Compound, Method, Remark, Electronic permittivity, Refractive index, Birefringence, Reflectance below the gap, Electronic polarisability [Å³ per formula unit], Highest polar longitudinal frequency [cm-1], expt.
zavaritskite (bismuth oxyfluoride), DFT-r2SCAN, has imaginary modes, 4.57, 2.14, 0.205, 0.132, 5.64, 585, "refractive index 2.213 (zavaritskite, at 589 nm)"